Task: estimate the r2SCAN result for an H on metal at an O vacancy holding two H (charge +2) in amorphous indium gallium zinc oxide with an atomic ratio of In:Ga:Zn = 2:1:1 (remark: such values missed their lab check, which had only other elements; a learned potential made the glass; some sites include a lasting rearrangement of the glass).
Answer: size of the quadrupole coupling C_Q of ²H (mean over 7 sites) 0.052 MHz, size of the quadrupole coupling C_Q of ²H (lowest of 7 sites) 0.027 MHz, size of the quadrupole coupling C_Q of ²H (highest of 7 sites) 0.084 MHz and scatter (1σ) of the size of the quadrupole coupling C_Q of ²H (over 7 sites) 0.024 MHz

Q: What does r2SCAN give for an In atom (bonded to 4 O; to 5 O without the defect; 3.93 Å from the defect) at interstitial H (charge -1; as a hydroxyl; nearest metals Ga at 2.3 Å, Ga at 2.4 Å, Zn at 2.4 Å, In at 2.6 Å and Zn at 2.7 Å) in amorphous InGaZnO4 (remark: not checked against measurements; a learned potential made the glass; it may ionize in a larger cell; metals trap two of the electrons, and in HSE06 such forms are almost never as stable as charge +1; includes a lasting rearrangement of the glass; without the cell's charged background, about 0.2 eV higher per unit of positive charge; with the core hole its sign may differ)?
A: The initial-state In 1s binding-energy shift (relative to its element's mean in the defect-free film) is -0.14 eV and the initial-state In 1s binding-energy shift (relative to the same atom without the defect) is 0.19 eV.

Q: What does transition-state theory on r²SCAN on r²SCAN+rVV10 geometries give for one HF molecule in low-density amorphous form of SiO2 (remark: not checked against measurements; the glass is a bond-switching model; uncertain by an order of magnitude or more; a real film may be far more permeable; in some cells one of the path's saddles is unconfirmed, so the barrier may be too low, or a lower path may be missing)?
A: The log10 of the permeability in mol/(m s Pa) (dilute gas, 200 °C, median over 5 cells) is -13.1, the log10 of the permeability in mol/(m s Pa) (dilute gas, 400 °C, median over 5 cells) is -13.4 and the log10 of the permeability in mol/(m s Pa) (dilute gas, 900 °C, median over 5 cells) is -13.4.

Task: estimate the r2SCAN result for an O atom (bonded to 1 In and 2 Ga at 1.93 to 2.05 Å) in amorphous In-Ga oxide (In:Ga = 2:1) (defect-free, quenched sample 2) (remark: such values missed their lab check; a learned potential made the glass).
Answer: quadrupole coupling C_Q of ¹⁷O 5.77 MHz and field-gradient asymmetry η 0.20

Q: What does harmonic transition-state theory on RPBE//rev-vdW-DF2 give for cyclo[C(CHCH)CHCHCHCH]* → cyclo[C(CHCH)CCHCHCH]* + H* on Ir(211)?
A: The log10 of the forward rate constant in s⁻¹ (200 °C) is 2.0, the log10 of the forward rate constant in s⁻¹ (300 °C) is 4.0, the log10 of the forward rate constant in s⁻¹ (400 °C) is 5.4 and the log10 of the backward rate constant in s⁻¹ (300 °C, per site at unit coverages) is 4.0.

Q: What does transition-state theory on rev-vdW-DF2//r²SCAN+rVV10 give for the reaction MoOCl3* + H2 → MoHCl3(OH)* on amorphous Al2O3 with 7.2 OH per nm², carrying the product of O-H* + MoOCl4 → O-MoOCl3* + HCl (1.11 nm² cell, gas at 10 Pa) (remark: not checked against measurements; one patch of a glass that a learned potential made; the slab has a lower form; with estimated vibrations)?
A: The log10 of the rate constant of the reaction from the adsorbed state in s⁻¹ (250 °C) is -6.3.

Task: estimate the ωB97M-V//ωB97X-D3(BJ) result for electron-impact cracking of TiOI gas to TiI⁺ + O + 2e⁻ (remark: not checked against measurements).
Answer: thermochemical threshold energy at 0 K 13.78 eV

Q: What does LAK on r²SCAN geometries give for a Ga atom (neighbours O at 1.81, 1.84, 1.89 and 1.95 Å; nearest metal Zn at 2.79 Å; 4.02 Å from the defect) at an O vacancy holding one H (charge 0; as H on metal; the missing O was bonded to 1 Ga and 2 Zn; nearest metals Ga at 1.8 Å, Zn at 1.9 Å, Zn at 2.1 Å, Zn at 3.0 Å and Ga at 3.4 Å) in amorphous gallium zinc oxide with an atomic Ga:Zn ratio of 1:2 (remark: a learned potential made the glass; this form is never the stable one in HSE06)?
A: The net s spin on the atom (in its PAW sphere) is -0.002 electrons, the net p spin on the atom (in its PAW sphere) is -0.003 electrons and the net d spin on the atom (in its PAW sphere) is 0.001 electrons.

Q: What does rev-vdW-DF2 give for the reaction CN* → C* + N* on Si-terminated C54-TiSi2(111) (remark: this method missed its lab check; the surface itself rearranges)?
A: The activation barrier from the adsorbed reactant is 1.05 eV.

Task: estimate the r2SCAN result for the Ru interstitial in monoclinic HfO2 (lowest-energy configuration for each charge state) (remark: the supercell may bias an open shell's anisotropy; not checked against measurements).
Answer: slope of the formation energy with tensile biaxial strain in the (001) plane (charge +1, Fermi level at the valence band top) -155 meV/% and slope of the formation energy with tensile strain under uniaxial stress along [100] (charge +1, Fermi level at the valence band top) -76 meV/%

Task: estimate the r²SCAN on HSE06 geometries result for a vacancy of O in monoclinic ZrO2 (space group P21/c) (charge -1, spin 1/2, on the O site with 4 Zr at a mean 2.21 Å, about C1 symmetry, nucleus: Zr with 6 O at 2.03 to 2.32 Å, 3.31 Å from the atom with the most spin).
Answer: net spin on the atom (in its Voronoi cell) 0.082 electrons

Q: What does RPBE ΔSCF on r²SCAN+rVV10 geometries give for a surface Mo atom (bonded to O and 10 Mo, and to C of the adsorbate; 1.0 Å below the adsorbate-free surface's top heavy atom) beside intact adsorbed W(CO)6 on 0.5 ML O(3-fold hollow)/Mo(110)-(2×1) (0.89 nm⁻² coverage) (remark: its lab check passed, but had no case like this; at best metastable, as a reacted form is lower)?
A: The core-level Mo 3d5/2 binding energy (from the Fermi level, calibrated to one measured line) is 227.96 eV and the core-level Mo 3d5/2 binding-energy shift (relative to the substrate's own line) is 0.06 eV.